DFT results

With r2SCAN, we obtain for a silicon vacancy neighboring a silicon vacancy in elemental silicon-I (total magnetization (μB): 1 for q = +1, 0 for q = 0) (remark: may be a broken-symmetry spin state; such values missed their lab check) an emission FWHM at 0 K for electron capture in charge state +1 of 0.07 eV. With r2SCAN, we obtain for an In atom (neighbours O at 2.09, 2.10, 2.13, 2.14 and 2.16 Å; nearest metal Zn at 3.28 Å; 5.2 Å from the defect) at an O vacancy (charge +1; the missing O was bonded to 1 In, 1 Ga and 2 Zn; nearest metals Ga at 2.0 Å, Zn at 2.1 Å, Zn at 2.3 Å, In at 2.6 Å and Ga at 3.3 Å) in In-Ga-Zn oxide (amorphous, 3:1:2 metal atomic ratio) (remark: not checked against measurements; a learned potential made the glass; this method's Ga and In couplings were 30 to 70% too small in two measured radicals; the isotropic part lacks core polarization; this form is never the stable one in HSE06) an isotropic hyperfine parameter a for In-115 of 56.5 MHz, a ¹¹⁵In hyperfine coupling tensor principal component (smallest in magnitude) of 55.2 MHz, a middle eigenvalue of the In-115 hyperfine matrix (ordered by magnitude) of 55.6 MHz and a ¹¹⁵In HFCC (largest-magnitude principal component) of 58.6 MHz. Calculations on acac(ads) + H$_{2}$O(ads) → Hacac(ads) + OH(ads) on Mo(321) (Hacac: acetylacetone (enol), acac: acetylacetonate) with rev-vdW-DF2 yield a d$_{TS}$(O-H), breaking bond of 1.22 Å, a length of the forming O-H bond in the transition state of 1.27 Å, a magnitude of the TS imaginary frequency with the slab atoms held fixed of 1041 1/cm, a q$_{ads}$(TS), net Bader charge of -1.79 e and a ZPVE correction to the forward barrier height of -0.08 eV. With HSE06, we obtain for isolated F adatom on an unsupported hBN monolayer (remark: not checked against measurements) a neutral defect formation energy referenced to F$_{2}$ gas of -0.33 eV. Calculations on AlN in the flat-layer P6_3/mmc-type hexagonal structure (planarity imposed), with Ca on 16.7% and Zr on 16.7% of cation sites (cell and ions relaxed to zero stress, single Al$_{32}$Ca$_{8}$Zr$_{8}$N$_{48}$ SQS cell) with r2SCAN (remark: not checked against measurements) yield a ΔE relative to wurtzite of 173.3 meV per formula unit. Calculations on Si at the Σ5 (210)[001] symmetric tilt grain boundary in fcc Cu (substituting on the most open Cu site, one solute atom per 0.86 nm²) with r2SCAN (remark: this method missed its lab check) yield a segregation energy relative to a substitutional site in bulk Cu (negative = favorable segregation) of 0.07 eV. With r2SCAN+rVV10, we obtain for the reaction O-H* + SiMe3(NMe2) → O-SiMe3* + HNMe2 (SiMe3(NMe2) = (dimethylamino)trimethylsilane) on β-Si$_{3}$N$_{4}$(0001) slab carrying 6.0 OH and 6.0 NH surface groups per nm² (supercell area of 1.50 nm²) (remark: this method missed its lab check on barriers; a higher saddle may lie on the way; the saddle covers only part of the step; the slab has a lower form) an E$_{a}$ from the adsorbed state of 0.57 eV and an apparent activation energy relative to the separated reactants of -0.37 eV. With rev-vdW-DF2 on r2SCAN+rVV10 geometries, we obtain for the reaction Si-CH3 + NH3 → Si-NH2 + CH4 of one molecule with one Si-CH3 bond in amorphous hydrogenated silicon carbonitride (a-SiCN:H) containing 39 at.% hydrogen (Si$_{36}$N$_{22}$C$_{28}$H$_{54}$ model) (arithmetic mean across 3 typical bonds) (remark: the same calculation in r2SCAN+rVV10 missed its lab check on reaction energies; the glass is a bond-switching model) a final-state energy relative to the free reactant molecule and pristine glass (by-product in the gas phase, negative if exoergic) of -0.70 eV. With HSE06, we obtain for oxygen vacancy in TaN(001)/amorphous HfO$_{2}$/TaN(001) capacitor stack with 4.8 nm⁻² of additional oxygen (N = 8.0×10¹³ cm⁻², a-HfO$_{2}$ site coordinated to 4 Hf, 9.6 Å from the electrode's outermost plane at interface 2) (remark: one site in one model; not checked against measurements) a defect formation energy at the electrode Fermi level, referenced to O$_{2}$ molecules of 5.79 eV, a scavenging energy for moving this site's O into an existing N vacancy in the electrode (negative = favourable) of 4.24 eV and a ΔE for O transfer from this site to the nearest interface (negative = exothermic) of 3.26 eV. Calculations on isolated Pd atom on defective free-standing ML 1T-TiS$_{2}$ (one V_S, upper S sublayer) (saddle-point geometry for through-sheet diffusion) with r2SCAN+rVV10 yield a signed height from the midplane of the layer, positive above of -0.15 Å, an atoms-in-molecules (AIM) charge on Pd of -0.15 e, a site-projected moment of Pd (Hirshfeld scheme) of 0.01 μ_B, a total magnetisation of 1.99 μ_B, a shortest palladium–sulfur distance of 2.39 Å and a shortest palladium–titanium distance of 2.45 Å. With r2SCAN-D4/SMD//B3LYP-D4, we obtain for the aqueous NbO(OH)2-ONbO(OH)2 + OH⁻ reaction (Nb–O cleavage, Nb2O5 cluster model) (microsolvated by 3 additional H2O, c(etchant) = 1 mol/L, bond hydrolysis) (remark: this method missed its lab check; the metal has fewer neighbors than in many solids, so may react far more easily than its film; the metal may hold too few waters; ωB97M-V's barriers on metals are below measured ones; forms with a further bridge, which can be much lower, were left out) an overall free-energy barrier ΔG‡ (25 °C, largest climb from the reactants or any earlier minimum) of 51.5 kJ/mol and a log10 of the Eyring rate constant per bond (s⁻¹) at 25 °C and 1 M etchant of 3.8. With rev-vdW-DF2//r2SCAN+rVV10, we obtain for the reaction NH2* + H* → NH3(g) (recombinative desorption) at two neighbouring top atoms (Ga-NH2 and Ga-H) on In-substituted GaN(0001) (one In at the closest equivalent top-layer position with no bond to the reaction site, surface otherwise H-covered) (H on 3 of every 4 surface atoms, 1.05 nm² slab cell) (remark: not checked against measurements) a reaction energy with products at infinite separation of 2.34 eV, an E$_{rxn}$, adsorbed final state, no desorption of 0.70 eV and a desorption energy of the gaseous product of 1.64 eV. Calculations on gaseous HfH2Cl2⁻ (doublet, anion of: dichlorodihydridohafnium) with ωB97X-D3(BJ) yield a zero-point energy of 0.337 eV, a min. harmonic vib. freq. of 47 1/cm and a highest harmonic vibrational frequency of 1580 1/cm. With r2SCAN with HSE06 band edges, we obtain for a substitutional gadolinium impurity at the gallium site in CuAu-ordered Ga$_{0.5}$Al$_{0.5}$As in P-4m2 (alloy with ordered site occupancies, growth conditions best suited to forming the defect, μ_Gd − μ_Gd(elemental) = -3.61 eV, μ_Ga − μ_Ga(elemental) = -0.9 eV) (remark: the defect may not keep this charge in a larger cell; the guest's 4f shell is frozen; not checked against measurements) a defect formation energy ΔH$_{D}$,q (q = -1, E$_{F}$ = E$_{V}$) of 4.65 eV. With ωB97M-V//PBE0-D3(BJ), we obtain for the gas-phase reaction SbMe2I → SbMe2 + I a reaction enthalpy for bond cleavage at 298 K of 220.2 kJ/mol, a reaction Gibbs free energy at 298 K and 1 bar of 183 kJ/mol, a reaction Gibbs free energy at 500 K and 1 bar of 157 kJ/mol and a reaction Gibbs free energy at 700 K and 1 bar of 132 kJ/mol. With ωB97M-V/C-PCM//B3LYP-D4, we obtain for the aqueous cleavage of the Si-O bond of SiF3-OSi(NH2)3 (a cluster model of silicon oxynitride) by water (3 further explicit waters, in pure water, associative path) (remark: this method missed its lab check; a lower path may exist) an overall free-energy barrier ΔG‡ (25 °C, largest climb from the reactants or any earlier minimum) of 55.6 kJ/mol and a per-bond log10 TST rate (rate in s⁻¹) in water alone at T = 25 °C of 3.0.